{"formula": "ordered Nb0.25Ta0.75", "sg": "P2/m", "case": "in the NbMo3 lattice", "xc": "DFT (PBEsol)", "density of states within about 0.2 eV of the Fermi level [states/eV per atom]": 1.196, "mean Fermi velocity [10⁵ m/s]": 4.947, "Drude plasma energy (mean over directions) [eV]": 9.013, "resistivity times mean free path, ρλ (mean over directions) [10⁻¹⁶ Ω m²]": 4.207}
{"formula": "B2NP", "sg": "P-3m1", "xc": "rev-vdW-DF2", "density of states within about 0.2 eV of the Fermi level [states/eV per atom]": 0.096}
{"formula": "Co-Ni-Ti-Al compound CoNi2TiAl4", "sg": "Pmmm", "case": "in the CoNi2CuAl4 lattice", "xc": "SCAN", "density of states within about 0.2 eV of the Fermi level [states/eV per atom]": 0.590}
{"formula": "Co-Ni-Cu compound CoNi4Cu5", "sg": "P-6m2", "case": "-1.5% biaxial strain parallel to (0001)", "xc": "DFT (PBE)", "remark": "doubtful", "density of states within about 0.2 eV of the Fermi level [states/eV per atom]": 1.098, "energy relative to the unstrained cell [meV/atom]": 6.196, "mean in-plane stress, positive in tension [GPa]": -6.106}
{"formula": "AlNbAs2Cl2", "sg": "P2/m", "case": "at a pressure of 8 GPa", "xc": "r²SCAN+D3(BJ)", "remark": "doubtful: the k-mesh, or the interpolation on it, may be too coarse", "density of states within about 0.2 eV of the Fermi level [states/eV per atom]": 0.431}
{"formula": "Ti2NCl", "sg": "P-6m2", "xc": "DFT (PBE)", "density of states within about 0.2 eV of the Fermi level [states/eV per atom]": 0.503, "mean Fermi velocity [10⁵ m/s]": 2.694}
{"formula": "β-Ti", "xc": "r2SCAN meta-GGA", "density of states within about 0.2 eV of the Fermi level [states/eV per atom]": 2.206, "mean Fermi velocity [10⁵ m/s]": 2.962}
{"formula": "Hg2SSe", "sg": "R-3m", "xc": "r2SCAN meta-GGA", "density of states within about 0.2 eV of the Fermi level [states/eV per atom]": 0.436, "mean Fermi velocity [10⁵ m/s]": 4.968}
{"formula": "NbTi3Si3Ge", "sg": "Pm", "case": "uniaxial strain ε = +2% along [100]", "xc": "DFT (PBEsol)", "density of states within about 0.2 eV of the Fermi level [states/eV per atom]": 0.602, "energy relative to the unstrained cell [meV/atom]": 2.305, "uniaxial stress, positive in tension [GPa]": 2.374}
{"formula": "osbornite (TiN)", "xc": "LAK", "density of states within about 0.2 eV of the Fermi level [states/eV per atom]": 0.392, "mean Fermi velocity [10⁵ m/s]": 7.586}
{"formula": "ordered GaSbP0.5As1.5", "sg": "Cm", "xc": "PBE+D4", "remark": "doubtful", "density of states within about 0.2 eV of the Fermi level [states/eV per atom]": 0.091}
{"formula": "AuScNI", "sg": "R3m", "case": "in the AuGaNI lattice", "xc": "rev-vdW-DF2", "density of states within about 0.2 eV of the Fermi level [states/eV per atom]": 1.042, "mean Fermi velocity [10⁵ m/s]": 2.661}
{"formula": "Zr-Pt-Zn compound Zr4PtZn", "sg": "C2/m", "case": "+1% biaxial strain parallel to (001)", "xc": "DFT (PBEsol)", "density of states within about 0.2 eV of the Fermi level [states/eV per atom]": 0.723, "energy relative to the unstrained cell [meV/atom]": 2.520, "mean in-plane stress, positive in tension [GPa]": 2.020}
{"formula": "Cd2InSbO2", "sg": "I4/mmm", "case": "at a pressure of 5 GPa", "xc": "WC", "density of states within about 0.2 eV of the Fermi level [states/eV per atom]": 0.119}
{"formula": "ordered Zr0.5Ti0.5TaSi", "sg": "Amm2", "case": "at a pressure of 6 GPa", "xc": "DFT (PBE)", "density of states within about 0.2 eV of the Fermi level [states/eV per atom]": 0.825}
{"formula": "Pt2Ge (platinum germanide)", "sg": "P6_3/mmc", "case": "at a pressure of 15 GPa", "xc": "DFT (PBE)", "density of states within about 0.2 eV of the Fermi level [states/eV per atom]": 0.622}